GGA-PBEsol run on trigonal TiZnAg2O4 in P-3m1 finished: electronic DOS in a window of about ±0.2 eV centered on the Fermi energy = 0.702 states/eV per atom, spin polarization near the Fermi level = 28.41 %, largest local magnetic moment (spin contribution) = 0.424 μ_B